Calculated properties

Calculations on tetragonal MnFe2Al (P4/mmm) with PET-OMat-S (machine-learned potential) yield a V/N of 12.1 Å3/atom.
Calculations on monoclinic HfZr2TiN2 (Pm) with DFT (r2SCAN) yield a V/N of 15.0 Å3/atom.
Calculations on Ca4Ti3O10 (I4/mmm) with DFT (r2SCAN) yield a V/N of 11.9 Å3/atom.
Calculations on hexagonal Na2Zn2GeSn (P-6m2) with PBEsol+SOC yield a V/N of 20.4 Å3/atom.
Calculations on monoclinic CsK2Cr3Te6 (C2/m) (in the ferromagnetic phase) with DFT (PBEsol) yield a V/N of 29.2 Å3/atom.
With SevenNet-l3i5 (machine-learned potential), we obtain for tetragonal TiFeN (P4/nmm) a V/N of 10.6 Å3/atom.
Calculations on orthorhombic AlPb2NbO6 (Amm2) with DFT (LDA) yield a V/N of 11.8 Å3/atom.
Calculations on trigonal FeCo9Pt2 (P3m1) with HSE03 (remark: doubtful: the cell isn't fully relaxed) yield a V/N of 12.9 Å3/atom.
Calculations on rhombohedral SbAlO3 (R3m) with SevenNet-0+D3(BJ) (machine-learned potential) yield a V/N of 11.2 Å3/atom.
With r²SCAN+rVV10, we obtain for Sn4S3Se (Pmm2) a V/N of 24.6 Å3/atom.
With r²SCAN+D4+SOC, we obtain for monoclinic SbAsTe3 (C2/m) a V/N of 31.0 Å3/atom.
With hybrid DFT (HSE06), we obtain for tetragonal Cs2FeBrF6 (I4/mmm) (-2.4% [110] uniaxial strain) a V/N of 20.3 Å3/atom.